Compound & Symmetry & System & Theory & Remark & Result \\
\hline
reaction SnBr₃I(g) → SnBr₃(g) + I(g) & - & - & CCSD(T)//ωB97X-D3(BJ) & not checked against measurements & BDE(0 K) 2.35 eV \\
antipolar Pbca phase of ZrO₂ with 3.12% of the cations replaced by Al, another 3.12% by Gd and 1.56% of the O atoms removed for charge compensation & - & zero external stress, random alloy modelled by one Zr₃₀AlGdO₆₃ SQS & HSE06 on r2SCAN+rVV10 geometries & not checked against measurements & total energy relative to the ferroelectric orthorhombic phase (Pca21) -3.3 meV per formula unit \\
Gd-doped wurtzite GaN with Gd on 8.33% of cation sites & - & zero external stress, random alloy modelled by one Ga₄₄Gd₄N₄₈ SQS & HSE06 & not checked against measurements & vL along c at constant D 7.37 km/s \\
reaction Al(CH3CH(CH2)CH3)2(acac)* → Al(CH3CH(CH2)CH3)(acac)* + CH3CH(CH2)CH3* on Al-terminated RuAl(100) & - & acac: acetylacetonate & harmonic transition-state theory on rev-vdW-DF2 & this method missed its lab check on barriers & log10 of the forward rate coefficient in s⁻¹ at 200 °C 3.9; log10 of the forward rate coefficient in s⁻¹ at 300 °C 5.4; log10 of the forward rate coefficient in s⁻¹ at 400 °C 6.5; 300 °C reverse rate constant per site at unit coverages, log10(k/s⁻¹) 3.4; log10 γ at 300 °C, γ = reaction probability per gas-surface collision 0.0 \\
a-InGaO (In:Ga = 3:1) & - & O atom (neighbours Ga at 1.83 Å (which has 4 O), Ga at 1.87 Å (4 O), In at 2.27 Å (6 O); 2.13 Å from the defect) at an O vacancy (charge +2; the missing O was bonded to 1 In and 2 Ga; nearest metals Ga at 2.0 Å, Ga at 2.1 Å, In at 2.2 Å, Ga at 3.2 Å and In at 3.2 Å) & r2SCAN & not checked against measurements; a learned potential made the glass; without the cell's charged background, about 0.2 eV higher per unit of positive charge; with the core hole its sign may differ & ΔEB(O 1s, initial state) with respect to the pristine-film O average 0.70 eV; initial-state O 1s core-level binding energy shift relative to the same atom in the defect-free structure 0.80 eV \\
a-SiO₂ with 1.4 free OH/nm² & - & one impact of a neutral 15 eV Ar atom, incident along the normal, aimed at a point 0.1 Å from the middle of the widest gap between the top atoms, on a line that passes 0.78 Å from O 3.4 Å below the top and 1.48 Å from Si 3.7 Å below the top, slab at 0 K, depths below the host's highest atom, negative above it & r2SCAN molecular dynamics & one trajectory, not a mean; a learned potential made the glass & nearest-neighbor distance dNN of the projectile at 1.3 fs 3.35 Å; nearest-neighbor distance dNN of the projectile at 8.8 fs 2.97 Å; nearest-neighbor distance dNN of the projectile at 16.3 fs 2.71 Å; nearest-neighbor distance dNN of the projectile at 23.8 fs 2.25 Å; nearest-neighbor distance dNN of the projectile at 32.8 fs 1.91 Å; nearest-neighbor distance dNN of the projectile at 46.3 fs 2.03 Å \\
loss of one F atom from adsorbed PF₂ to the Al/Ni-terminated NiAl(110) surface, leaving PF* and F* & - & - & RPBE//rev-vdW-DF2 & not checked against measurements & ΔE_rxn (species adsorbed separately) -0.70 eV \\
ZnGaInO₄ & P2/m & migration of the Ge interstitial, with its cations ordered, path: the lowest for long-range travel along one line, charge +2 & r2SCAN & a rival form or path lies close; not checked against measurements & energy barrier to migration with the cell volume changed hydrostatically by -1.5% 1.600 eV; energy barrier to migration with the cell volume changed hydrostatically by +1.5% 1.517 eV; activation energy for migration under -2% biaxial strain in the (001) plane 1.552 eV; activation energy for migration with uniaxial stress along [100] giving -1% strain 1.580 eV; activation energy for migration with uniaxial stress along [100] giving +1% strain 1.544 eV \\